formula & system & method & longest Ta-F bond length within the adsorbate [Å] \\
\hline
TaF$_{5}$ adsorbed on Si-terminated TaSi$_{2}$(10$\bar{1}$2) precovered with 13.8 H per nm² & A = 1.53 nm² & rev-vdW-DF2 & 1.90 \\